Calculated properties

Within r2SCAN meta-GGA, a neutral Zr vacancy in ZrCoNiZn (F-43m) (32-atom cell, from the pure elements) (remark: doubtful: it includes the strain energy of another functional's geometry) is found to have a formation energy of 3.09 eV.